Calculated properties

harmonic phonons (r²SCAN, with PBEsol+U's Born charges) run on MoFeLi3O5 (P1) finished: lowest r2SCAN phonon frequency at zone-boundary points q = G/2 (negative if imaginary) = 75 cm⁻¹, maximum Γ-point phonon frequency ω_max (r²SCAN, no non-analytic term correction) = 721 cm⁻¹, zero-point energy (ZPE) calculated with r2SCAN = 70.7 meV/atom, max. phonon freq. (r2SCAN) = 745 cm⁻¹, r2SCAN frequency of the lowest optical mode at Γ (negative values denote imaginary frequencies) = 100 cm⁻¹
r²SCAN+rVV10, harmonic run on TlInS (P31m) finished: lowest r2SCAN phonon frequency at zone-boundary points q = G/2 (negative if imaginary) = 7 cm⁻¹, maximum Γ-point phonon frequency ω_max (r²SCAN, no non-analytic term correction) = 203 cm⁻¹, max. phonon freq. (r2SCAN) = 233 cm⁻¹, most negative phonon frequency with r2SCAN+rVV10 (imaginary shown as negative, 0 if no mode is imaginary) = -57 cm⁻¹, r2SCAN frequency of the lowest optical mode at Γ (negative values denote imaginary frequencies) = -57 cm⁻¹